Calculated properties

Compound	Symmetry	System	Method	Remark	Result
Si$_2$N$_2$O glass	-	holes trapped by the film itself	HSE06	this method failed its lab check in oxides; a learned potential made the glass; often metastable	σ[ε(+2/0)] over sites, level referenced to the VBM 0.43 eV
amorphous Fe56B23Y21	-	-	r²SCAN	a learned potential made the glass; the density missed its lab check	mean coordination by solid-angle shells 11.270; mean bond length by solid-angle shells 2.655 Å
K$_2$NiRh$_2$O$_6$ (potassium nickel rhodium oxide)	C2/m	-	r2SCAN+U shifted to the HSE06 gap	-	α$_{direct}$ at λ = 589 nm 10 per μm
Sm$_2$C$_3$N$_6$	C2/m	at T = 600 K	r²SCAN	-	percent of heat-carrying phonon scattering due to four-phonon processes 14
P42/mnm Ti2N(210) on Fd-3m LaRu2(111)	-	-	r2SCAN+rVV10	the work of separation and contact potential missed their lab checks	V$_{CPD}$ 1.06 eV
Mn$_2$TiSe$_4$ (manganese titanium selenide)	Cm	-	r²SCAN	-	square root of the per-axis mean-square displacement (MSD) of Mn at 0 K 0.052 Å; square root of the per-axis mean-square displacement (MSD) of Ti at 0 K 0.051 Å; square root of the per-axis mean-square displacement (MSD) of Se at 0 K 0.043 Å
alpha-hafnium molybdate	-	point defect $\mathrm{Mo_{Hf}}$, Wyckoff site 2b, x = 0, y = 0, z = 0	r2SCAN+rVV10 with HSE06 band edges	-	0–0 transition energy for hole capture starting from charge state +1 2.35 eV; reorganisation energy λ for hole capture by a centre of charge +1 0.56 eV; average phonon energy for hole capture in charge state +1 114 meV; emission peak energy for radiative hole capture in charge state +1 1.79 eV; full width at half maximum of the emission band at room temperature for hole capture at charge +1 0.60 eV
4H-germanium	-	holes	HSE06 + spin-orbit coupling	-	(S²σ/τ)_max at room temperature subject to abs(S) ≥ 100 μV/K 3.4 ×10¹⁰ W/(m K² s); (S²σ/τ)_max at T = 600 K subject to abs(S) ≥ 100 μV/K 11 ×10¹⁰ W/(m K² s); (S²σ/τ)_max at T = 900 K subject to abs(S) ≥ 100 μV/K 25 ×10¹⁰ W/(m K² s)
Hf$_2$Ni$_2$Ir$_4$B (hafnium nickel iridium boride)	I4/mmm	-	r²SCAN	-	V$_{zz}$(Ir) 14.3 ×10²¹ V/m²; Ir-site field-gradient asymmetry parameter 0.58; Ir quadrupolar coupling constant C$_Q$ (absolute value) 282 MHz; max. NQR freq. (Ir) 149 MHz
intermetallic NiPd$_2$	Immm	-	r²SCAN	-	spin polarization ratio at the Fermi level -68 %
Cs5N2I4	P2/m	-	r2SCAN+rVV10	-	electron effective mass along the b axis 1.8 m0; effective electron mass at 7° to the c direction 3.5 m0; electron mass in a direction 7° away from the perpendicular to the b–c plane 29 m0
intermetallic HfNbMn$_2$	P4/mmm	-	r2SCAN + spin-orbit coupling	-	magnetocrystalline anisotropy K 0.81 MJ/m³; magneto-crystalline anisotropy energy E$_{MCA}$ 0.17 meV per magnetic atom